DFT results

monoclinic Ge<sub>3</sub>TiO<sub>8</sub> (space group C2/m), keeping the Ge<sub>3</sub>SiO<sub>8</sub> lattice by GGA-PBEsol => calculated smallest direct gap 2.105 eV
Na2TaNbO6 (space group R-3) by GGA-PBE => calculated smallest direct gap 2.418 eV
wurtzite BeSe (space group P63mc), +3% biaxial strain in the (0001) plane, other dimensions held by GW (G0W0 from PBE) => calculated smallest direct gap 4.926 eV; vs measured: unstrained BeSe (zincblende, F-43m): smallest direct gap = 5.5 eV (direct gap at zone centre)
GaBCO, 2D sheet, keeping the AlBCO lattice by GGA-PBEsol => calculated smallest direct gap 1.324 eV
triclinic In<sub>8</sub>GeSiO<sub>16</sub> (space group P-1) by GGA-PBE => calculated smallest direct gap 1.175 eV
Bi<sub>2</sub>Ga<sub>2</sub>SeTe<sub>2</sub>S<sub>3</sub>, 2D sheet by PBE0@PBE => calculated smallest direct gap 1.470 eV
cubic BaTiO3 (space group Pm-3m), +0.75% biaxial strain in the (110) plane by PW91 => calculated smallest direct gap 1.848 eV; vs measured: unstrained BaTiO3 (Pm-3m): band gap = 3.41 eV (thermal gap from high-temperature equilibrium conductivity (above 600 C), conductivity minimum vs PO2)
NaNbS2 (space group P63/mmc), -2.25% biaxial strain in the (0001) plane by rVV10 => calculated smallest direct gap 1.355 eV